Computed values

orthorhombic NiAu₂ (Cmmm), Cmmm ordering by DFT (r2SCAN) => energy of formation 0.12 eV/atom
hexagonal Mg₃Y₃Au₂Cu (P-62m), ε_biax = -1.2% in the (11-20) plane by PET-OMat-S (machine-learned potential) => energy relative to the unstrained cell 1.670 meV/atom, mean in-plane stress, positive in tension -1.005 GPa
rhombohedral Co₃Pd₂ (R-3m), FM state by DFT (PBEsol) => net moment 1.20 μB/atom
trigonal ordered In₀.₂₅Al₀.₇₅P₀.₂₅As₀.₇₅ (P3m1) by PET-MAD-S 1.6 (machine-learned potential) => volume 23.6 Å³/atom